First-principles data

ScB₃N₄ (Pm) / PBEsol / calculated VBM–CBM gap: 0.7 eV